{"compound": "LaHfCoSi", "space_group": "Amm2, No. 38", "method": "r²SCAN", "largest local moment [μB]": 1.30, "saturation magnetic polarisation J_s [T]": 0.23, "abs(P(E_F)) [%]": 64, "min(E_non-FM) − E_FM [meV per magnetic atom]": 18}